DFT results

compound; symmetry; functional; result
W4CrSiB2; I4/mcm, #140; DFT (r2SCAN); "largest atom-resolved magnetic moment 1.53 Bohr magnetons; volume magnetization μ0M 0.00 T; absolute spin polarisation at the Fermi level 0.0 %; energy advantage of parallel spin alignment over the best alternative arrangement -51 meV per magnetic atom"
Fe4ZnB4; Pmmn, #59; DFT (r2SCAN); B0 210 GPa
LaSbPo; P2_1/m, #11; HSE06 with spin-orbit coupling; "HSE06 band gap including spin–orbit coupling 0.00 eV; topological energy gap from the HSE06 hybrid functional 0.00 eV"
Cs2Cd6As5; I4/mmm, #139; DFT (r2SCAN); "transport spin polarization (negative if minority spins dominate) 0.0 %; smallest principal value of the plasma frequency tensor 0.38 eV; maximum directional plasma frequency ωp,max 1.96 eV; product of bulk resistivity and electron mean free path 60.7 10⁻¹⁶ Ω m²; minimum ρλ over the transport axes 41.6 10⁻¹⁶ Ω m²; ρλ along the worst axis 745.2 10⁻¹⁶ Ω m²"